r2SCAN meta-GGA run on RuRhFe2P4 (space group Pm) finished: Rh-site bond length averaged over the 6 nearest neighbours = 2.431 Å
MACE-MPA-0 (machine-learned potential) run on InV₃N (space group Cmcm) finished: bulk modulus K = 157 GPa
r2SCAN+rVV10 run on Pb₆S₂SeTe₃ (space group Pmmm), +1.5% biaxial strain in the (001) plane finished: atomic volume = 31.5 A^3/atom
PET-OMat-S (machine-learned potential) run on AlCr₆Si (space group P4/mmm) finished: atomic volume = 12.5 A^3/atom
HSE06 hybrid DFT run on AlZnHf₂ (space group Pmmm) finished: E_f = -0.25 eV per atom
PBEsol+DMFT run on SnMn₄Sr₂Si₃ (space group Amm2) finished: largest paramagnetic-state d-shell local moment at long times = 2.201 μ_B, largest instantaneous d-shell moment m_inst = 2.783 μ_B
DFT-LDA run on AgCu3 (space group C2/m), +2.4% biaxial strain in the (001) plane finished: atomic volume = 12.3 A^3/atom
vdW-DF-C09 run on Al₃Ti₄ (space group P6/mmm) (remark: doubtful: it includes the strain energy of another functional's geometry) finished: E_f = -0.35 eV per atom